We ran HSE06 on BaSc2O4 (space group C2/c) and found that its calculated direct gap E$_{g}$^dir is 5.60 eV.
We ran HSE06 on BaBeSiO$_{4}$ (space group Cm) and found that its calculated band gap E$_{g}$ is 6.32 eV.
When Sr4Mo4O11 (space group P4/mmm) (j: 0.0, double counting: following, bands: r2scan, kelvin: 600) is calculated with r2SCAN+DMFT at 600 K with J = 0 eV, the magnetic-ion PDOS normalized to the total DOS at the poorer DMFT gap edge (0 when the gap is absent or determined by a wide band) is 0.00 %.
When MnGaSi (space group I4/mmm) is calculated with r2SCAN, the volumetric mass density is 6.40 g/cm³, the decomposition energy (negative if stable) is 122 meV per atom, the E$_{coh}$ per atom is 3.69 eV atom⁻¹ and the D(E$_{F}$) is 0.42 per eV per atom.